According to DFT (PBEsol), rocksalt terbium monoselenide [Fm$\bar{3}$m, cubic] (remark: doubtful: the average over energy may be far from the value at the Fermi level itself, and can even change the other way) has a D(E) averaged from about 0.2 eV below to about 0.2 eV above E$_{F}$ of 3.886 states/eV per atom.
At the vdW-DF level, a neutral Ge-site vacancy (V$_\text{Ge}$) in SnGeSiN$_{4}$ [P2$_{1}$/m, monoclinic] (28-atom supercell) shows a total magnetic moment per cell of 4 Bohr magnetons and a largest local magnetic moment (spin contribution) of 0.865 Bohr magnetons.
According to PBE0@PBE, the (100) facet of ordered Mg$_{0.2}$Zn$_{0.8}$S [I$\bar{4}$, tetragonal] (4.3 Å slab) has an electron affinity (EA) of 3.55 eV.
At the DFT (PBE) level, AgCuIn4 [I422] shows a D(E) averaged from about 0.4 eV below to about 0.4 eV above E$_{F}$ of 0.392 states/eV per atom.
At the DFT (PBE) level, Cu$_{2}$O (red copper oxide) [Pn$\bar{3}$m, cubic] shows a lattice parameter along the a axis of 4.295 angstrom, a mass per unit volume of 5.996 g/cm3, a mean nearest-neighbour distance of 1.860 angstrom and a smallest interatomic separation of 1.860 angstrom. In the lab, it shows a = 4.27 Å (cuprite, 299 K) and a density of 6 g/cm³ (cubic, 298 K).
At the HSE06@PBE level, the (100) facet of TaNbO$_{5}$ [Pmn2$_{1}$, orthorhombic] (9.5 Å slab) shows a calculated lowest direct band-gap energy E$_{dir}$ of 4.228 eV.
At the DFT (PBEsol) level, Pt$_{2}$AuAg [C2/m, monoclinic] shows a D(E) averaged from about 0.2 eV below to about 0.2 eV above E$_{F}$ of 0.490 states/eV per atom.
According to DFT (PBE), Cu replacing Ni (Cu$_\text{Ni}$) in FeIr$_{2}$Ni$_{4}$Ge [Pmmm, orthorhombic] ((100) biaxial strain ε$_{∥}$ = -0.5% (ordered-cell indexing), 6.25% Cu) has a lattice parameter along the a axis of 3.743 angstrom, a lattice constant b of 5.112 angstrom, a lattice constant c of 5.165 angstrom, a ⟨d⟩ from the doped site to its 12 NNs of 2.614 angstrom and an atomic volume change ΔΩ/Ω$_{0}$ of 0.157 %.